Computed values

* Ca₂AlIn₃O₈ (space group Pm, #6): HSE06 formation enthalpy -2.2 eV per atom